| Crystal | System | Theory | Remark | Base-10 logarithm of the per-site forward rate constant in s⁻¹ at 200 °C and unit coverages | Base-10 logarithm of the per-site forward rate constant in s⁻¹ at 300 °C and unit coverages | Base-10 logarithm of the per-site forward rate constant in s⁻¹ at 400 °C and unit coverages |
|---|---|---|---|---|---|---|
| the reaction Ru(dmbd)(CO)3* + O* → Ru(CH3C(CH)C(CH2)CH3)(CO)3* + OH* on Ru(0001) precovered with 5.0 O per nm² | 1.59 nm² cell, dmbd: 2,3-dimethylbutadiene | harmonic transition-state theory on optB88-vdW//rev-vdW-DF2 | the same calculation in rev-vdW-DF2 missed its lab check on clean surfaces' barriers; may be too fast, as any rise to the separated fragments isn't counted | 0.1 | 2.5 | 4.2 |